DFT results

Compound & Space group & Case & Method & Remark & ²⁹Si HFC A$_{xx}$ (principal value of smallest magnitude) [MHz] & ²⁹Si principal hyperfine coupling constant (intermediate in magnitude) [MHz] & Largest-magnitude principal component of A(²⁹Si) [MHz] \\
\hline
4H-SiC & P63mc & Be on Si's site next to S on C's site, 4H polytype, charge +1, spin 1/2, on the hexagonal site of Si and the quasi-cubic site of C, about C1 symmetry, nucleus: Si with 4 C at 1.87 to 1.89 Å, 1.87 Å from the atom with the most spin, the higher in isotropic coupling's size of 2 such & HSE06 & the isotropic part lacks core polarization & 24.2 & 25.8 & 27.4 \\